First-principles data

rev-vdW-DF2 predicts that V₂Pt₃S₄Se₆ (P3m1) (-0.75% (0001) biaxial strain) has a density of states N(E) averaged over approximately EF ± 0.4 eV of 0.481 states/eV per atom, a spin polarization around the Fermi energy of 62.86 %, a highest spin magnetic moment among all atomic sites of 1.296 μ_B, a strain energy of 0.785 meV atom⁻¹ and an average in-plane stress (σxx + σyy)/2 (tensile > 0) of -0.917 GPa. DFT (r2SCAN) predicts that MnMoCo₆Ga₄ (I4/mmm) has a density of states N(E) averaged over approximately EF ± 0.4 eV of 0.518 states/eV per atom, a spin polarization around the Fermi energy of 27.90 % and a highest spin magnetic moment among all atomic sites of 3.377 μ_B. DFT (r2SCAN) predicts that Ni7Ge2Si2 (P3m1) (at 9 GPa) has a density of states N(E) averaged over approximately EF ± 0.4 eV of 0.471 states/eV per atom. vdW-DF predicts that RePt₃S₈ (C2/m) has a density of states N(E) averaged over approximately EF ± 0.4 eV of 0.357 states/eV per atom. LAK predicts that PtNiGe₂ (Pm) (+2.4% (100) biaxial strain) has a density of states N(E) averaged over approximately EF ± 0.4 eV of 0.283 states/eV per atom. DFT (PBEsol) predicts that Ni2Si (Pnma) (-1.5% biaxial strain in the (100) plane) has a density of states N(E) averaged over approximately EF ± 0.4 eV of 0.391 states/eV per atom and an average in-plane stress (σxx + σyy)/2 (tensile > 0) of -5.005 GPa. hybrid DFT (HSE06) gives Pd₄NiAuIn₆ (I4/mmm) a density of states N(E) averaged over approximately EF ± 0.4 eV of 0.233 states/eV per atom. DFT (r2SCAN) predicts that V₄Co₄Zn₃Cu (I4mm) has a density of states N(E) averaged over approximately EF ± 0.4 eV of 0.546 states/eV per atom. vdW-DF3-opt2 predicts that La₃Cu (Pnma) (+1.5% (001) biaxial strain) has a density of states N(E) averaged over approximately EF ± 0.4 eV of 1.348 states/eV per atom. DFT (r2SCAN) gives Ag₂HgSnTe₄ (Pmm2) a density of states N(E) averaged over approximately EF ± 0.4 eV of 0.189 states/eV per atom and a ΔE relative to the I4̄2m configuration of 26.61 meV atom⁻¹. DFT (PBEsol) predicts that Y₃Fe₂Co₆Ni (R3̄m) has a density of states N(E) averaged over approximately EF ± 0.4 eV of 1.282 states/eV per atom, a spin polarization around the Fermi energy of -43.61 % and a highest spin magnetic moment among all atomic sites of 2.329 μ_B. DFT (r2SCAN) predicts that HfGa12 (Fm-3m) has a density of states N(E) averaged over approximately EF ± 0.4 eV of 0.375 states/eV per atom. DFT (PBEsol) predicts that Hf₃CdC₂ (P6₃/mmc) has a density of states N(E) averaged over approximately EF ± 0.4 eV of 0.391 states/eV per atom. DFT (PBEsol) predicts that CoIrPt₄Al₈ (C2/m) has a density of states N(E) averaged over approximately EF ± 0.4 eV of 0.202 states/eV per atom. DFT (r2SCAN) gives Sn7Pb2Si5 (R3m) a density of states N(E) averaged over approximately EF ± 0.4 eV of 0.152 states/eV per atom. PBEsol+SOC gives HfVO₄ (P4̄2₁m) a density of states N(E) averaged over approximately EF ± 0.4 eV of 0.352 states/eV per atom, a highest spin magnetic moment among all atomic sites of 1.003 μ_B and a highest atom-resolved orbital moment mL in absolute value of 0.025 μ_B. hybrid DFT (HSE06) gives MnCu₁₄Sn (P4/mmm) (in the unit cell of MnNi₁₄Sn) a density of states N(E) averaged over approximately EF ± 0.4 eV of 0.210 states/eV per atom, a spin polarization around the Fermi energy of -0.81 % and a highest spin magnetic moment among all atomic sites of 4.253 μ_B. DFT (PBEsol) gives VIn₃O₆ (R3) (spin polarization neglected) (remark: doubtful: the average over energy may be far from the value at the Fermi level itself, and can even change the other way) a density of states N(E) averaged over approximately EF ± 0.4 eV of 0.568 states/eV per atom. LAK predicts that NbP (Pnma) has a density of states N(E) averaged over approximately EF ± 0.4 eV of 0.455 states/eV per atom. DFT (r2SCAN) gives mawsonite Cu₆Fe₂SnS₈ (+3% (001) biaxial strain) (remark: not the ground state) a density of states N(E) averaged over approximately EF ± 0.4 eV of 0.429 states/eV per atom, a spin polarization around the Fermi energy of 27.85 %, a highest spin magnetic moment among all atomic sites of 3.282 μ_B, a strain energy of 9.422 meV atom⁻¹ and an average in-plane stress (σxx + σyy)/2 (tensile > 0) of 2.891 GPa. DFT-LDA gives ZrW2PtS8 (P3m1) a density of states N(E) averaged over approximately EF ± 0.4 eV of 0.285 states/eV per atom. DFT (r2SCAN) gives CrPd8 (I4/mmm) (no spin) a density of states N(E) averaged over approximately EF ± 0.4 eV of 1.496 states/eV per atom. DFT (PBEsol) predicts that V₃FeCo₄ (I4/mmm) has a density of states N(E) averaged over approximately EF ± 0.4 eV of 1.121 states/eV per atom and a highest spin magnetic moment among all atomic sites of 1.210 μ_B. DFT-LDA predicts that VPt₃Se₄Te₄ (P3m1) (FM ordering) has a density of states N(E) averaged over approximately EF ± 0.4 eV of 0.484 states/eV per atom, a spin polarization around the Fermi energy of 31.66 % and a highest spin magnetic moment among all atomic sites of 1.316 μ_B.